First-principles data

crystal & space group & method & shear modulus [GPa] & Young's modulus [GPa] \\
\hline
SmRu2B2 & Fddd, #70 & r2SCAN & 60 & 163 \\
MnCo2Al8 & Cmmm, #65 & r2SCAN & 56 & 141 \\
2H-BaMnO3 & P6_3/mmc, #194 & r2SCAN+U & 26 & 72 \\
OsTcTe4 & P2_1/c, #14 & r2SCAN & 81 & 198 \\
zinc blende GaBi & - & r2SCAN+rVV10 & 24 & 61 \\
Pr2Co2Al & Immm, #71 & r2SCAN & 23 & 61 \\
Mg2TiVN4 & R-3m, #166 & r2SCAN & 166 & 400 \\
Ti9Mn9Al2 & P4_2/m, #84 & PBEsol & 66 & 177 \\
Ta3WBe5B3 & P-6m2, #187 & r2SCAN & 218 & 503 \\
Co3Zn & Fm-3m, #225 & r2SCAN & 77 & 203 \\
NdS2 & P2_1/c, #14 & r2SCAN+rVV10 & 46 & 116 \\
Ti2MoFe6 & P6_3/mmc, #194 & r2SCAN & 92 & 232 \\